First-principles data

Compound	Symmetry	Functional	Remark	Bulk over shear modulus	Longitudinal sound speed [km/s]	Transverse sound speed [km/s]	Mean sound speed [km/s]	Debye temperature [K]	Minimum lattice thermal conductivity [W/(m K)]
MgNiAl	#74	DFT-r2SCAN	metallic, and in good metals electrons carry most of the heat	1.46	7.05	4.22	4.67	569	1.4
Sc4AgAu3	#166	DFT-r2SCAN	metallic, and in good metals electrons carry most of the heat	2.72	4.15	2.06	2.32	256	0.64
Y5Rh4Zn	#123	DFT-r2SCAN	metallic, and in good metals electrons carry most of the heat	2.67	4.51	2.26	2.53	276	0.67
TiPt5Si	#123	DFT-r2SCAN	metallic, and in good metals electrons carry most of the heat	2.37	4.84	2.52	2.82	338	0.89